Calculated properties

B3LYP-D4/C-PCM predicts that GeH(GeH₃)(SiH₃)-SiH₃(aq) (before any attack on the bond shown by the dash) has a r(Ge–Si_leaving) of 2.390 Å. HSE06 predicts that Ti_{Si} in β-Si₃N₄ (space group P6₃/m, #176) (in its lowest form at each charge) (remark: the supercell may bias an open shell's anisotropy; not checked against measurements) has a minimum eigenvalue of the elastic dipole tensor P(q = -2), electron chemical potential at the VBM (positive for a defect that expands the host) of 9.1 eV, a median eigenvalue of P_ij for q = -2 and E_F = E_v (positive = lattice expansion) of 23.1 eV and a largest principal elastic dipole component, q = -2, Fermi level referenced to and set at the VBM (positive sign for lattice dilation) of 24.8 eV.